Computed values

When Cr diffusion by exchange with a vacancy in Re in P63/mmc, No. 194 (on Re's site, paired with a vacancy of Re) is calculated with RPBE on r2SCAN geometries, the magnetic moment of Cr in the lowest-energy state is 1.11 μ_B.